First-principles data

compound, system, functional, remark, result
bare Ru(0001) vs. a-TiO2 (4.1 OH/nm²), "initial uptake of bis(ethylcyclopentadienyl)ruthenium after the inhibitor 3-hexyne (100 Pa; a layer with a one-molecule gap in each cell wherever it stays), precursor partial pressure 10 Pa", transition-state theory on optB88-vdW//r2SCAN+rVV10 (no better than guessing on published processes), "r2SCAN+rVV10 missed its lab check on sticking probabilities; first steps on ideal surfaces, not a film's selectivity; one patch of a glass that a learned potential made; the limits are for a further step that takes 1 s or no time; this approach missed its lab check on selectivity; uptake on Ru(0001) is rough; uptake on TiO2 is rough", lower limit of log10 of the uptake rate on Ru(0001) over that on TiO2 (150 °C) -5.5; upper limit of log10 of the uptake rate on Ru(0001) over that on TiO2 (150 °C) 5.9
the gas-phase dissociative electron attachment e⁻ + SiMe2(SMe) → SiMe2⁻ + SMe, -, ωB97M-V//ωB97X-D3(BJ), not checked against measurements, thermochemical threshold energy at 0 K 2.24 eV